Computed values

| formula | symmetry | case | theory | remark | binding energy of interstitial boron to the vacancy excluding ZPE (positive for attraction) [eV] | vacancy trap binding energy for the boron interstitial (attraction positive, r2SCAN ZPVE included) [eV] |
|---|---|---|---|---|---|---|
| dititanium nitride (Ti₂N) | P4₂/mnm, #136 | B bound to the Ti vacancy, B coordinated by 1 N | PBEsol on rescaled r²SCAN geometries | not checked against measurements | 0.40 | 0.42 |
| molybdenum hemicarbide (Mo₂C) | Pbcn, #60 | B bound to the C vacancy, B coordinated by 6 Mo | PBEsol on rescaled r²SCAN geometries | not checked against measurements | 1.69 | 1.68 |